* LiTl<sub>2</sub>CuSe<sub>2</sub> in Ibam: r2SCAN+rVV10 monolayer electron affinity χ 2.56 eV, monolayer thickness between outermost atomic centers 5.88 Å, bulk layer spacing d 8.24 Å, d<sub>min</sub> (interlayer, atom to atom) 3.82 Å
* BaPd<sub>2</sub>InGa in P4/nmm, Pd<sub>i</sub> migration, path: the easiest that leads in all three directions: r2SCAN on a learned potential's paths energy barrier for 3D migration 1.24 eV
* Ru<sub>2</sub>Si in Pnma, Co in dilute solid solution: DFT-r2SCAN (remark: it replaces Ru) ΔH<sub>sol</sub> at saturation 0.36 eV, volume change -2.9 Å³ per solute atom, impurity magnetic moment 0.8 μB
* LiTlHPO3 in C2, C on O's site, site 4c at 0.14 0.19 0.27: r2SCAN+rVV10 with HSE06 band edges acceptor ionization energy (0/−) 2.28 eV, E<sub>CBM</sub> - E(0/−) 2.86 eV, E(−/2−) - E<sub>VBM</sub> 3.35 eV, E<sub>CBM</sub> - E(−/2−) 1.79 eV